Calculated properties

According to r2SCAN, a (21-34)-oriented Bi3LuO6 surface (space group R-3, no. 148) (terminated by O over O and Bi2O, from the bulk band edges) has an electron affinity (EA) of 1.95 eV.